Compound  Symmetry  Case  Theory  Remark  Result  measured
defect chalcopyrite ZnGa2Te4  I-4  neutral Ga vacancy (site 1 of 2), 35-atom cell  PBE  doubtful: the moment doesn't fit the electron count, so bands are partly filled on this k-mesh  total magnetic moment per cell 0.763 μB; largest local spin magnetic moment μ_spin 0.059 μB  -
TaW2N3  P-6m2  -  PET-OMAD-S (machine-learned potential)  -  B0 345 GPa  -
Li2Pt3B(0 0 1) slab  P4332  6.8 Å film  r²SCAN+rVV10  -  electronic DOS in a window of about ±0.2 eV centered on the Fermi energy 0.305 states/eV per atom  -
Hf4TiC5  C2/m  Nb substitutional on Hf (site 2 of 2), 1 in 12  r²SCAN+SOC  -  electronic DOS in a window of about ±0.4 eV centered on the Fermi energy 0.148 states/eV per atom  -
BiSbTe3  P2/m  sheet, 2 layers  MACE-MPA-0 (machine-learned potential)  doubtful: it includes the strain energy of another functional's geometry  energy of cleavage 0.1 J/m^2  -
willemite-II trisilicon tetranitride  -  S substitutional on N, 1 in 16  PBE  -  calculated largest energy gap near the Fermi level 2.965 eV; calculated E_LUMO − E_HOMO 0.000 eV  undoped Si3N4 (amorphous): band gap = 5.0 eV (approximate value)
InGa5Se4S2  -  sheet  LDA  -  mixing enthalpy ΔH_mix with respect to In3Se2S and Ga3Se2S in the same 2D structure 11.50 meV per atom  -
AgCu2Sn  Cmcm  (001) surface, 8.8 Å film  r²SCAN  -  work function Φ 4.5 eV  -